Computed values

| Formula | Symmetry | System | Method | Remark | Result |
|---|---|---|---|---|---|
| amorphous HfSiO4 | - | reaction Hf-O + H2O → Hf-OH + H-O of one molecule with one Hf-O bond, at one 2.24 Å bond picked as typical, with the attacked Hf bonded to 6 O, and the leaving O to 1 Si and 2 Hf at angles of 104° and 127° to the bond | r2SCAN+rVV10 | a learned potential made the glass | calculated E_LUMO − E_HOMO at Γ for the starting cell without the molecule 4.76 eV; calculated Γ-point band gap of the supercell in the pre-reaction complex 4.79 eV |
| cyclo[CH(O)CH2CH2CHCHCH2CH2CH]* + * → cyclo[CCH2CH2CH(O)CHCH2CH2CH]* + H* over Rh(111) | - | - | rev-vdW-DF2 | not checked against measurements | energy of reaction with all species adsorbed separately -0.45 eV |
| Ca-doped polar orthorhombic ZrO2 (Pca2₁) with Ca on 3.12% of cation sites and charge-compensating vacancies on 1.56% of O sites | - | ε = -1% (biaxial), (111) film, Zr31CaO63 SQS supercell, uniform P reversal along the tetragonal-mediated path | PBEsol | the same calculation in r2SCAN+rVV10 missed its lab check; real films switch at far lower fields | intrinsic E_c from the steepest slope of the path (forward) 7.6 MV/cm; intrinsic coercive field from the maximum slope of the switching path, backward 6.1 MV/cm |
| corundum (aluminium oxide) | - | copper incorporated on the aluminum sublattice, relaxed off-site Cu configuration, -2 charge state | r2SCAN | - | Cu–O distance for the 3 nearest O atoms among the neighbors of Cu and of its initial site 1.93 angstrom; Cu–O bond-stretching force constant k (3 closest O among the neighbours of Cu and of its original site) 8.0 eV/Å²; Cu–O distance (4th to 6th nearest O among the neighbors of Cu and of its initial site) 2.52 angstrom; Cu–O stretching force constant for the 4th to 6th nearest O among the neighbors of Cu and of its initial site 0.6 eV/Å² |
| a-InGaZnO4 model prepared by cooling at 270 K/ps | - | O atom (bonded to 1 In and 2 Ga; 2.77 Å from the defect) at an O vacancy holding one H (charge -1; as H on metal; the missing O was bonded to 1 In, 1 Ga and 2 Zn; nearest metals Zn at 1.8 Å, In at 2.0 Å, Ga at 2.2 Å, Zn at 2.3 Å and In at 3.4 Å) | LAK on r2SCAN geometries | such values missed their lab check; a learned potential made the glass; it may ionize in a larger cell; metals trap two of the electrons, and in HSE06 such forms are almost never as stable as charge +1; includes a lasting rearrangement of the glass | ¹⁷O quadrupole coupling constant (C_Q) 5.16 MHz |
| amorphous HfO2 with an areal OH density of 6.7 groups/nm² | - | reaction O-H* + O-Hf(C5H5)(NMe2)2* → (O)2Hf(C5H5)(NMe2)* + HNMe2 (later ligand exchange; following O-H* + HfCp(NMe2)3 → O-Hf(C5H5)(NMe2)2* + HNMe2; the grafted Hf is bonded to one O and one OH of the surface), 1.19 nm² supercell | HSE06-D3(BJ)//r2SCAN+rVV10 | not checked against measurements; includes a rearrangement after desorption; one patch of a glass that a learned potential made | energy needed to release the adsorbed product into the gas phase -0.33 eV |
| gas-phase dissociative electron attachment e⁻ + MoCp → Mo + Cp⁻ | - | - | r2SCAN-D4//ωB97X-D3(BJ) | not checked against measurements | E_th (thermochemical, 0 K) 0.41 eV |
| amorphous Ga2O3 (a-Ga2O3) | - | O atom (of a hydroxyl; neighbours Ga at 2.00 Å (which has 6 O), Ga at 2.00 Å (5 O), Ga at 2.32 Å (5 O); H at 1.006 Å; 1.01 Å from the defect) at interstitial H (charge +1; as a hydroxyl; nearest metals Ga at 2.4 Å, Ga at 2.5 Å, Ga at 2.6 Å, Ga at 2.6 Å and Ga at 2.7 Å) | HSE06 ΔSCF on r2SCAN geometries | a learned potential made the glass; without the cell's charged background, about 0.2 eV higher per unit of positive charge | E_B(O 1s) − ⟨E_B(O 1s, defect-free film)⟩ 1.08 eV |
| clean (110) surface of tungsten | - | surface W atom (bonded to H and 10 W, and to C of the adsorbate; level with the adsorbate-free surface's top heavy atom) beside intact adsorbed pyridine, adsorption density 0.88 nm⁻² | PBEsol ΔSCF on r2SCAN+rVV10 geometries | its lab check passed, but had no case like this | W 4f7/2 binding energy (referenced to the Fermi level, calibrated to one measured line) 31.17 eV; ΔBE(W 4f7/2) vs. the substrate peak -0.22 eV |
| the gas-phase ion-pair formation e⁻ + H3PO3 → HOPHO2⁺ (rearranged) + H⁻ + e⁻ | - | parent molecule: phosphonic acid | B2GP-PLYP-D3(BJ)//ωB97X-D3(BJ) | not checked against measurements | E_th (thermochemical, 0 K) 11.41 eV |
| hexagonal InAuLa | P-62m, no. 189 | at the r2SCAN equilibrium geometry | LAK | - | (ρ₀λ)_a, constant mean free path 44.6 ×10⁻¹⁶ Ω m²; c-axis ρ₀λ figure of merit in the constant-mean-free-path approximation 16.2 ×10⁻¹⁶ Ω m²; resistivity times electron mean free path (same λ for all states, from the directional mean of the conductivity) 28.2 ×10⁻¹⁶ Ω m² |
| gaseous Hf(OB(OSiH3)2)(CH3)2Cp | - | - | ωB97X-D3(BJ) | - | magnitude of the dipole moment 2.47 D |
| the gas-phase reaction Nb(iPr)Cl4 → NbCl4 + iPr | - | - | a collision-limit estimate on PBE0-D3(BJ) | not checked against measurements | log10 of an upper bound on the high-pressure rate constant in s⁻¹ at 200 °C 5.0; log10 of an upper bound on the high-pressure rate constant in s⁻¹ at 300 °C 7.5; log10 of an upper bound on the high-pressure rate constant in s⁻¹ at 400 °C 9.2 |
| the reaction Al(acac)Cl* → AlCl* + acac* on Al/Ni-terminated NiAl(110) | - | acac: acetylacetonate | optB88-vdW//rev-vdW-DF2 | this method puts whole depositions too far uphill | energy of reaction with all species adsorbed separately 1.08 eV |
| alpha-quartz SiO2 | P3221 | F on O's site next to interstitial H, charge -1, spin 1/2, about C1 symmetry, nucleus: O with 2 Si at 1.61 to 1.65 Å, 1.65 Å from the atom with the most spin | HSE06 | this charge is never the stable one | ¹⁷O HFC principal value A_ii (lowest in magnitude) -12.0 MHz; intermediate-magnitude principal value of the ¹⁷O hyperfine tensor -12.4 MHz; ¹⁷O principal hyperfine coupling constant (largest in magnitude) -19.4 MHz; core contribution to the ¹⁷O Fermi contact term 1.41 MHz |
| gaseous Rh(thd)(CO)2 | - | name: dicarbonyl(2,2,6,6-tetramethyl-3,5-heptanedionato)rhodium | binary-encounter-Bethe (BEB) theory on Hartree-Fock orbitals with an ωB97M-V threshold | not checked against measurements; Hartree-Fock's electronic state may differ from DFT's | σ_ion (total, electron impact, 10 eV) 0.351 Å²; σ_ion (total, electron impact, 12 eV) 1.09 Å²; σ_ion (total, electron impact, 15 eV) 3.59 Å²; σ_ion (total, electron impact, 20 eV) 10.8 Å²; σ_ion (total, electron impact, 30 eV) 23.2 Å²; σ_ion (total, electron impact, 50 eV) 34.7 Å² |
| free-standing Hf0.5Zr0.5O2 slab (parent phase: tetragonal P42/nmc, orientation: (001), cation layers: 6) | - | Miller indices referred to a 3.6 × 3.6 × 5.2 Å cell, alternating Hf and Zr planes, 3 H2O adsorbed per 26 Å² cell on each surface | one-shot HSE06 on r2SCAN+rVV10 orbitals and geometries | not checked against measurements | bulk energy difference ΔE, parent phase minus monoclinic (P21/c) phase 125.5 meV per cation |
| polar orthorhombic Hf0.5Zr0.5O2 doped with 6.25% Sc (cation-site basis) with both compensating (1.56%) and uncompensated (3.12%) vacancies on the O sites | - | 0 GPa, Hf15Zr15Sc2O61 quasirandom supercell, single configuration | r2SCAN | not checked against measurements | cell length a 5.256 angstrom; unit-cell parameter b 5.048 angstrom; unit-cell edge c 5.074 angstrom |
| pair of neutral C and Co atoms in vacuum | - | vs. E_cm, classical scattering on the repulsive part of V(r), lowest state found | scalar-relativistic LDA | not checked against measurements | cross section for momentum transfer at an energy of 100 eV 1.71 Å²; cross section for momentum transfer at an energy of 300 eV 1.04 Å²; cross section for momentum transfer at an energy of 1000 eV 0.495 Å²; cross section for momentum transfer at an energy of 3000 eV 0.204 Å² |
| clean AlN(10-10) | - | band of the twist of NH2 bonded to Al and N (mixed with the rock of NH2 bonded to Al and N; one mode per cell) at the reacting site after the step N2H4(g) → N2H3* + H* (at two bonded surface atoms (bare Al and bare N)), 1.2 nm² surface cell | rev-vdW-DF2 | the product may have lower forms | harmonic frequency 1225 cm^-1 |
| OH⁻-induced Si–Si cleavage of SiH2(OH)-Si(OH)3 in water (cluster model for Si) | - | 3 additional explicit H₂O, etchant at 1 mol L⁻¹, associative reaction path | ωB97M-V/SMD//B3LYP-D4 | this method missed its lab check | gas-phase electronic energy component of the Gibbs free energy of activation at 25 °C 42.5 kJ/mol; continuum solvation component of the Gibbs free energy barrier at 25 °C 12.9 kJ/mol; ΔZPE term of the free-energy barrier ΔG‡ at 25 °C -4.0 kJ/mol; thermal enthalpy contribution to the Gibbs free energy of activation at 25 °C 1.6 kJ/mol; −TΔS contribution to ΔG‡ at 25 °C -6.9 kJ/mol |
| monoclinic (P21/c) Hf0.5Zr0.5O2 with Mg on 3.12% of the cation sites and compensating vacancies on 1.56% of the O sites | - | clamped to the polar phase's (001) plane at +2% biaxial strain, in its own lowest orientation, one quasi-random Zr16Hf15MgO63 cell | HSE06 on r2SCAN+rVV10 geometries | not checked against measurements | calculated band gap (counting any defect levels) 5.39 eV |
| ion-pair production in the gas phase (e + Zr(CF3)Cl3 → ZrCl3⁺ + CF3⁻ + e) | - | - | PBE0-D3(BJ)//ωB97X-D3(BJ) | not checked against measurements | E_th (thermochemical, 0 K) 8.98 eV |
| non-crystalline In–Ga–Zn oxide with [In]:[Ga]:[Zn] = 1:2:1 | - | O atom (of a hydroxyl; neighbours Ga at 1.87 Å (which has 4 O), In at 2.13 Å (5 O); H at 1.001 Å; 1.0 Å from the defect) at interstitial H (charge +1; as a hydroxyl; nearest metals In at 2.5 Å, Ga at 2.5 Å, In at 2.6 Å, Ga at 3.0 Å and Ga at 3.0 Å) | LAK ΔSCF on r2SCAN geometries | a learned potential made the glass; includes a lasting rearrangement of the glass; without the cell's charged background, about 0.2 eV higher per unit of positive charge | E_B(O 1s) − ⟨E_B(O 1s, defect-free film)⟩ 1.40 eV |